We ran HSE06 hybrid DFT on Nb substituting for Hf in monoclinic HfO$_2$ (charge 0, spin 1/2, about C1 symmetry, nucleus: Hf with 7 O at 2.05 to 2.25 Å, 3.45 Å from the atom with the most spin) (remark: hardly checked against measurements for such a metal; the isotropic part lacks core polarization) and found that its ¹⁷⁷Hf principal hyperfine coupling constant (smallest in magnitude) is 5.17 MHz, its intermediate-magnitude principal value of the ¹⁷⁷Hf hyperfine tensor is 5.49 MHz and its ¹⁷⁷Hf principal hyperfine coupling constant (largest in magnitude) is 5.75 MHz.
When subsurface interstitial F under the Al-terminated NiAl(100) surface (the most weakly bound atom of an adsorbed layer of 4.5 F atoms/nm² (3 per cell), with the others left on the surface, most stable site 2.15 to 4.3 Å deep) is calculated with rev-vdW-DF2 (remark: this method missed its lab check on pure metals; reference state: metastable, as a structure with another adatom moved lies lower), the ΔE vs. F(ads) is 4.58 eV.